First-principles data

r2SCAN+U predicts that TiMoP3O12 (space group R3c, rhombohedral) has a theoretical min. direct gap of 1.40 eV.
r2SCAN+U gives CrVF5 (space group C2/c) a rigidity modulus of 25.8 GPa, an E-modulus of 70.3 GPa, a Poisson's ratio of 0.36, a theoretical density of 3.60 g/cc, a bulk modulus (K) of 83.5 GPa and a universal anisotropy factor A_U of 25.
DFT (r2SCAN) gives La2Rh2Cu (space group Immm) a shortest Rh–Cu bond length of 2.61 Å and a shortest La–Rh bond length of 2.90 Å.
DFT (r2SCAN) predicts that CrYS3 (space group Pnma, orthorhombic) has an atomic volume of 19.1 Å³ per atom.
DFT (r2SCAN) predicts that AlRu5Zr2Si2 (space group P4/mbm, tetragonal) has a formation energy per atom of -0.79 eV/atom.
DFT (r2SCAN) gives Ga4Pd3IrCa2 (space group P-4m2, tetragonal) a plasma frequency of 4.29 eV, a √⟨v_F²⟩ of 5.82 ×10⁵ m/s, a bulk resistivity × electron mean free path of 16.6 ×10⁻¹⁶ Ω m², a smallest principal plasma frequency of 3.93 eV, a largest principal value of ω_p of 4.46 eV and a product of bulk resistivity and mean free path (ρ_0λ) along the optimal axis of 15.0 ×10⁻¹⁶ Ω m².
DFT (r2SCAN) gives CoPt4Cu2 (space group Cmmm) an electronic density of states at the Fermi level N(E_F) of 0.69 per eV per atom.
DFT (r2SCAN) gives Y3Ni8Sn (space group R3m) a net magnetization of 0.03 μB per atom.
r2SCAN+U+rVV10 gives CoHPO3·H2O (space group Pca21) an electron effective mass m* of 18.00 m0.
r2SCAN+rVV10 gives LaCaAsS (space group R3m, rhombohedral) an energy separation ΔE to the next valence band of 0.00 eV.
r2SCAN+rVV10 predicts that Mn2La4As5 (space group P-3m1, trigonal) has a resistivity × MFP, worst axis of 101 ×10⁻¹⁶ Ω m².
r2SCAN+rVV10 gives Ni2TaTe2Se (space group P21/m, monoclinic) a plasma frequency of 1.76 eV, a √⟨v_F²⟩ of 2.31 ×10⁵ m/s, a bulk resistivity × electron mean free path of 39.9 ×10⁻¹⁶ Ω m², a smallest principal plasma frequency of 1.07 eV, a largest principal value of ω_p of 2.46 eV and a product of bulk resistivity and mean free path (ρ_0λ) along the optimal axis of 21.9 ×10⁻¹⁶ Ω m².
r2SCAN+rVV10 predicts that BaAuSb (space group I41md) has an interband contribution to ε_2 at 0.5 eV of 4.2, an interband contribution to ε_2 at 0.75 eV of 4.6, an interband contribution to ε_2 at 1 eV of 6.0, an interband contribution to ε_2 at 1.25 eV of 12, an interband contribution to ε_2 at 1.5 eV of 14 and an interband contribution to ε_2 at 2 eV of 22.
r2SCAN+U gives MgNi3P4O14 (space group P21/c, monoclinic) a formation energy per atom of -2.25 eV/atom.
r2SCAN+U shifted to the HSE06 gap gives CrSrAsO6 (space group P312, trigonal) a theoretical energy difference ΔE (absorption onset minus band gap) of 0.02 eV, a photon energy at which the direct absorption coefficient reaches 10 μm⁻¹ of 3.27 eV, a direct contribution to the absorption coefficient at 589 nm of 0.00 per μm and an ideal solar cell efficiency for a 0.5 μm thick absorber with direct absorption only of 18.0 %.
DFT (r2SCAN) gives ZnCuTi (space group P-62m, hexagonal) a CIELAB lightness of 81, a CIE a* of -1, a CIELAB yellow-blue coordinate b* of 5 and a C*_ab of 5.
r2SCAN shifted to the HSE06 gap gives PdGdKO3 (space group C2/m, monoclinic) a principal refractive index at 589 nm (axis inclined 3° to c) of 2.04, a principal refractive index at 589 nm (axis close to the bc-plane normal) of 2.29 and a refractive index n_b at 589 nm of 2.44.
r2SCAN+rVV10 predicts that Al2Na2Se3S (space group C2, monoclinic) has an electron effective mass m* of 0.26 m0.
r2SCAN+rVV10 shifted to the HSE06 gap predicts that Sn(SO4)2·2H2O (space group P21/c) has a principal refractive index at 589 nm (axis inclined 31° to c) of 1.62, a refractive index n_b at 589 nm of 1.64 and a refractive index n at 48° from [100] (λ = 589 nm) of 1.65.
r2SCAN+rVV10 predicts that RhGdBr6 (space group C2, monoclinic) has a local magnetic moment on Gd of 6.96 Bohr magnetons.
DFT (r2SCAN) predicts that SnMn2CrN (space group P4/mmm, tetragonal) has a 5p-projected electron count per Sn site in the occupied bands of 3.3, a centroid of the occupied Sn 5p PDOS (E_F = 0) of -3.55 eV, a 2p-projected electron count per N site in the occupied bands of 4.4 and a centroid of the occupied N 2p PDOS (E_F = 0) of -5.70 eV.
DFT (r2SCAN) predicts that La4IrGe3 (space group Pmm2) (remark: metallic, and in good metals electrons carry most of the heat) has a bulk/shear modulus ratio of 2.91, a P-wave velocity V_P of 3.68 km/s, a shear wave velocity of 1.79 km/s, a mean sound speed of 2.01 km/s, a θ_D of 201 K and a minimal lattice thermal conductivity (k_min) of 0.46 W/(m K).
DFT (r2SCAN) gives TaCuGa (space group I4/mmm) a formation energy per atom of -0.17 eV/atom.
r2SCAN+rVV10 shifted to the HSE06 gap gives Cs2BrF (space group P4/nmm, tetragonal) a photon energy at which the direct absorption coefficient reaches 1 μm⁻¹ of 5.48 eV, a theoretical energy difference ΔE (absorption onset minus band gap) of 0.03 eV, a photon energy at which the direct absorption coefficient reaches 10 μm⁻¹ of 6.12 eV, a direct contribution to the absorption coefficient at 589 nm of 0.00 per μm and an ideal solar cell efficiency for a 0.5 μm thick absorber with direct absorption only of 0.0 %.